First-principles data

Calculations on KZnAs in #194 (gap: HSE06, wavelength: 800, thickness: 500) with r2SCAN+rVV10 with independent particles and HSE06's gap, at 800 nm yield a n at 800 nm of 3.13 and a birefringence Δn at 800 nm of 1.194.